Computed values

| Compound | Space group | System | Functional | Remark | Result |
|---|---|---|---|---|---|
| KVS2O8 | C2/m | neutral H interstitial, 36-atom cell | r2SCAN+rVV10 | - | net μ_spin per cell 7 μB; largest local magnetic moment (spin contribution) 1.925 μB |
| KNa2YI6 | R3, rhombohedral | neutral point defect V_Na (site 2 of 2), 30-atom supercell | r²SCAN | - | net μ_spin per cell 1 μB; largest local magnetic moment (spin contribution) 0.088 μB |
| NaYCoWO6 | P2_1, monoclinic | neutral point defect Y_Na, 40-atom supercell | r2SCAN+rVV10 | - | net μ_spin per cell 10 μB; largest local magnetic moment (spin contribution) 2.470 μB |
| Cs2LiYI6 | Fm-3m | neutral Cs vacancy, 40-atom cell | r2SCAN+rVV10 | doubtful | net μ_spin per cell 0.994 μB |
| LiNbO3-type zinc metastannate | R3c, rhombohedral | point defect Be_Sn, 1 in every 8 substituted | N12 | - | net μ_spin per cell 1.999 μB; largest local magnetic moment (spin contribution) 0.305 μB |
| AlB4N5 | I-4, tetragonal | neutral point defect V_N (3-fold site), 30-atom supercell | WC | - | net μ_spin per cell 1 μB; largest local magnetic moment (spin contribution) 0.265 μB |
| Ge8S3Se5 | P1, triclinic | neutral point defect V_Ge (site 6 of 6), 32-atom supercell | rVV10 | doubtful | net μ_spin per cell 0.154 μB; largest local magnetic moment (spin contribution) 0.024 μB |
| Lu6RuO12 | R-3 | neutral F interstitial, 38-atom cell | HSE12s | - | net μ_spin per cell 5 μB; largest local magnetic moment (spin contribution) 2.023 μB |
| rhombohedral ScCuO2 | - | point defect Mo_Sc, 1 in every 7 substituted | GGA-PBEsol | doubtful | net μ_spin per cell 3 μB; largest local magnetic moment (spin contribution) 2.253 μB |
| RbSbS2 | P-1 | Cl substituting for S (site 1 of 4), 1 in 16 | r2SCAN+D3(BJ)-ATM | - | net μ_spin per cell 1 μB; largest local magnetic moment (spin contribution) 0.260 μB |
| FeGa5 | I4/mcm, tetragonal | point defect Si_Ga (2-fold site), 1 in every 20 substituted | r²SCAN | doubtful | net μ_spin per cell 4.291 μB |
| Sc2InAl5N8 | Pm, monoclinic | neutral point defect V_N (site 4 of 8), 32-atom supercell | GGA-PBEsol | doubtful | net μ_spin per cell 0.500 μB; largest local magnetic moment (spin contribution) 0.062 μB |